{"formula": "Zr2Ir6B", "sg": "Fm-3m", "case": "(111) surface plane, slab: large", "xc": "RPBE", "adsorption energy of O by RPBE [eV]": -0.21}